The (110) surface of Heusler YAu2In [Fm-3m] (9.7 Å film) was studied in DFT-HSE06 (remark: doubtful: it includes the strain energy of another functional's geometry), where its surface energy equals 1.04 J m⁻².

Within DFT-HSE06, a neutral rhodium antisite on the silicon site (RhSi) in Zr2Rh3Si [R-3m] (simulation box of 24 atoms) is found to have a D(E) averaged from about 0.4 eV below to about 0.4 eV above EF of 0.476 states/eV per atom.

A (0001) slab of Ag3CuIn3 [P63/mmc] (slab thickness = 11.2 Å) was studied in rev-vdW-DF2 (remark: doubtful: it includes the strain energy of another functional's geometry), where its surface energy equals 0.81 J m⁻².

A (11-20) slab of CaPtAl2 [R3m] (slab thickness = 10.8 Å) was studied in r2SCAN+SOC (remark: doubtful), where its D(E) averaged from about 0.2 eV below to about 0.2 eV above EF equals 0.399 states/eV per atom.

Within DFT-r2SCAN, the (110) surface of WIr2Ga [P4/mmm] (4.0 Å film) is found to have a mean NN distance of 2.586 angstrom, a z_max − z_min of the slab's atomic positions of 2.504 angstrom and a smallest interatomic separation of 2.559 angstrom.

Within DFT-PBEsol, a (001) slab of lacunar spinel V4GeSe8 (slab thickness = 10.0 Å) is found to have a work function φ of 4.80 eV.

CaCu4Zn2 [I4/mmm] was studied in DFT-PBEsol, where its D(E) averaged from about 0.4 eV below to about 0.4 eV above EF equals 0.362 states/eV per atom.

Within DFT-HSE06, a neutral nickel-site vacancy (VNi) in RuNi2Al3 [P-3m1] (simulation box of 36 atoms) is found to have a D(E) averaged from about 0.4 eV below to about 0.4 eV above EF of 0.328 states/eV per atom.

A neutral lithium antisite on the cadmium site (LiCd) in Rb2LiCdF6 [Fm-3m] (40-atom simulation cell, with respect to the elemental phases) was studied in DFT (LDA) (remark: doubtful: it includes the strain energy of another functional's geometry), where its formation energy E_f equals 1.78 eV.

Within MS-PBEl, a lutetium dopant on a tungsten site (LuW) in D019 WIr3 (substitution level 1/6) is found to have a D(E) averaged from about 0.4 eV below to about 0.4 eV above EF of 0.450 states/eV per atom.

Within DFT (LDA), an atomically thin sheet of TaFeTe2 [P3m1] (1L) is found to have a D(E) averaged from about 0.2 eV below to about 0.2 eV above EF of 0.750 states/eV per atom, a spin polarization near the Fermi level of -33.22 % and a largest single-site spin moment (m_max) of 0.375 μ_B.

Within DFT-PBEsol, InBiSb [P63/mmc] (remark: doubtful: the cell and its end members may not have kept one structure) is found to have a mixing enthalpy with respect to P6/mmm InBi2 and P6/mmm InSb2 of 0.726 meV per atom.

A sheet of HfSe3 [P21/m] (1 layer) was studied in r2SCAN+D3(BJ), where its VBM depth below vacuum equals 5.59 eV.

Pt10SeS7 [P1] was studied in DFT-PBEsol, where its atomic volume equals 16.7 Å³ per atom.

Zn substituting for Ga (site 2 of 3) in ScGa3Al3N7 [R3m] (16.7% Zn) was studied in DFT-PBEsol, where its theoretical largest eigenvalue gap in the neighborhood of the Fermi level equals 0.811 eV and its theoretical HOMO-LUMO gap equals 0.000 eV.

Ta2TiNb3Mo10 [Amm2] was studied in DFT-PBEsol, where its atomic volume equals 15.9 Å³ per atom.